GeO2 (#152), Li_i migration, α-quartz, q=+1 by DFT-HSE06 => [0 0 1] migration barrier 0.19 eV
HfSiO4, Fe migration by the interstitial mechanism, zircon-type, charge +3, unpaired electrons: 5 by DFT-r2SCAN (remark: this method missed its lab check) => [0 0 1] migration barrier 0.34 eV
ZnS (F-43m), N migration by the vacancy mechanism, zinc-blende, on S's site, paired with a vacancy of S, charge -1 by DFT-HSE06 (remark: The lowest form's or the saddle's largest moves, in the smaller cell and then in HSE06, add up to over 0.8 Å, so HSE06's value is less sure) => ΔE_m for 3D migration 3.52 eV, highest transition-state energy among solute hops 3.52 eV
Ba2WO3F4 (#9), V_Ba migration, ion charge: 2, path: the easiest by r2SCAN on a learned potential's paths => migration energy 1.34 eV
InP, N_i migration, zinc-blende, q=0, unpaired electrons: 1 by RPA+ on r2SCAN's orbitals (remark: In r2SCAN, at the highest saddle, a mostly filled level lies 0.20 eV above the host's conduction edge, so with that method's gap the defect may not hold this charge there; The program warned of lost_moment) => ΔE_m for three-dimensional migration 1.43 eV
Si3N4, B migration by the interstitial mechanism, β-phase, charge +1 by RPA+ on r2SCAN's orbitals (remark: this method missed its lab check) => [0 0 1] migration barrier 0.91 eV
BaBiO(BO3) (#62), V_Ba migration, ion charge: 2, path: the easiest by r2SCAN on a learned potential's paths => migration energy 2.52 eV
rock-salt ZrC (Fm-3m), C migration by the vacancy mechanism, path: the easiest by r2SCAN on a learned potential's paths => migration energy 3.93 eV
BN, S_i migration, hexagonal, q=-2 by DFT-r2SCAN (remark: this method missed its lab check) => hopping barrier within the (0 0 1) plane 0.91 eV
SiC, Mo migration by the interstitial mechanism, 3C, charge 0 by DFT-HSE06 (remark: this method missed its lab check) => ΔE_m for three-dimensional migration 2.74 eV
In2O3, Zn_i migration, bixbyite, q=+2 by CCSD(T) embedded in RPA+ (remark: this method missed its lab check) => ΔE_m for three-dimensional migration 0.51 eV
ZnTe (#216), migration of the Cl_Te–V_Te pair, zinc-blende, q=+1 by DFT-HSE06 => ΔE_m for 3D migration 2.00 eV
GaAs, migration of the S_As–V_As pair, zinc-blende, q=-2 by DFT-r2SCAN (remark: this method missed its lab check) => ΔE_m for three-dimensional migration 3.12 eV
Ge (#227), Ru_i migration, diamond-cubic, q=0, unpaired electrons: 2 by DFT-HSE06 => ΔE_m for 3D migration 0.54 eV
TiO2 (#141), P_i migration, anatase, q=+5 by DFT-r2SCAN => ΔE_m for 3D migration 2.37 eV
LiTaO3 (R3c), Ru migration by the interstitial mechanism, rhombohedral, charge +4, unpaired electrons: 2 by DFT-HSE06 (remark: In r2SCAN the search met a form with two or more host atoms on other elements' sites, 1.9 eV under the path's top) => ΔE_m for 3D migration 3.19 eV
CdTe, Sn migration by the interstitial mechanism, zinc-blende, charge +2 by DFT-r2SCAN (remark: this method missed its lab check) => ΔE_m for three-dimensional migration 0.81 eV
HfZrO4 (#4), V_O migration, ion charge: -2, path: the easiest by r2SCAN on a learned potential's paths => migration energy 0.68 eV
LiH, V_Li migration, rock-salt, q=-1 by RPA+ on r2SCAN's orbitals => single-hop diffusion barrier at the shortest hop distance of 2.83 Å 0.53 eV
BAs, H_i migration, zinc-blende, q=+1 by DFT-HSE06 (remark: this method missed its lab check) => ΔE_m for three-dimensional migration 0.73 eV
C, B_i migration, diamond-cubic, q=+1 by RPA+ on r2SCAN's orbitals => ΔE_m for three-dimensional migration 0.60 eV
Y3Al5O12 (#230), Ge_i migration, garnet, q=+4 by DFT-HSE06 (remark: r2SCAN's barrier changed by -0.59 eV from the smaller supercell to the larger, so it may not be converged in the cell's size; In r2SCAN a form with the displaced host atom further from the guest, or the host further rearranged, lies up to 0.6 eV below the lowest compact form) => ΔE_m for 3D migration 1.39 eV
paramontroseite VO2 (Pnma), O migration by the vacancy mechanism, charge: -2, path: the easiest by r2SCAN+U on a learned potential's paths => migration energy 0.50 eV
AlN (#186), H_i migration, wurtzite, q=-1 by DFT-HSE06 => [0 0 1] migration barrier 1.84 eV
M'-YTaO4, V_Y migration, ion charge: 3, path: the easiest by HSE06 on a learned potential's paths => migration energy 2.34 eV
Cu2O (#224), In_i migration, cuprite, q=+1 by DFT-HSE06 => ΔE_m for 3D migration 0.43 eV
Mg3Nb6O11 (#164), V_Mg migration, ion charge: 2, path: the easiest by HSE06 on a learned potential's paths => migration energy 1.18 eV
3R-MoSe2, Se_i migration, path: the easiest by r2SCAN+rVV10 on a learned potential's paths => migration energy 1.05 eV
Y2O3, Al_i migration, bixbyite, q=+1 by DFT-r2SCAN (remark: this method missed its lab check) => ΔE_m for three-dimensional migration 0.91 eV
Si2N2O, Al_i migration, orthorhombic, q=+3 by DFT-HSE06 (remark: this method missed its lab check) => [0 0 1] migration barrier 0.83 eV
ZnO (P63mc), S migration by the vacancy mechanism, wurtzite, on O's site, paired with a vacancy of O, charge +2 by DFT-HSE06 => barrier to migration along the (0 0 1) plane 1.62 eV, highest transition-state energy among solute hops 0.83 eV
CoSi2 (#225), O_i migration, fluorite-type by DFT-r2SCAN => ΔE_m for 3D migration 1.17 eV